## Cr5 Pb1 (#65)
DFT (LDA) results
remark: doubtful
magnetic moment per atom: 0.33 μB per atom

## Ba2 Cl2 O2 Zn1 (#12)
DFT (r2SCAN) results
average distance from the Zn site to its 2 nearest neighbors: 1.777 Å